Calculations on an interstitial O2 molecule in amorphous Ga-Zn oxide (Ga:Zn = 1:5) (at a site beside a void where it rests at charge 0 as a triplet O2 molecule, with O bonded to no metal, and O bonded to Zn at 2.46 Å) with r²SCAN (remark: a learned potential made the glass; not checked against measurements, and a related check on crystals missed; one site in one model; includes a lasting rearrangement of the glass) yield a (0/2-) transition level below the conduction band of 0.40 eV, a (0/-) acceptor level below the conduction band of 0.63 eV and a (-/2-) double acceptor level below the conduction band of 0.18 eV. With HSE06, we obtain for V_O in a-In-Ga-Zn-O (In:Ga:Zn = 4:1:1) (avg. of 6 O sites, NN = 4 In) (remark: a learned potential made the glass; not checked against measurements; the RPA puts such levels lower in energy; leaves out sites that trap nothing; some of its traps are shallow in r2SCAN, and may ionise in a larger cell) a (2+/0) transition level below the conduction band of -0.45 eV.